Simulation summary

[r²SCAN] Pd₈Sb₂S (C2/m): heat of formation = -0.3 eV atom⁻¹